First-principles data

formula; space group; system; functional; remark; result; observed
NaCl-type barium sulfide; -; (110) plane strained biaxially by -0.8%; PBEsol; -; bulk modulus 49 GPa; unstrained BaS (Fm-3m): bulk modulus 55.6 GPa
hcp Sc; P63/mmc; -; PBEsol; -; "density 3.156 g/cm³; mean distance to the nearest neighbour 3.169 Å; lattice constant a 3.278 Å; lattice constant c 5.084 Å; mean distance from the Sc site to its 12 nearest neighbours 3.223 Å"; density 3 g/cm³ (hcp), a = 3.31, c = 5.28 Å (hexagonal)
ScInN2; P4/mmm; -; PBEsol; doubtful; hole mass (harmonic mean over directions) 0.514 m_e; -
Au; Fm-3m; -; MS2; -; "density of states within about 0.2 eV of the Fermi level 0.280 states/eV per atom; mean Fermi velocity 13.55 10⁵ m/s"; -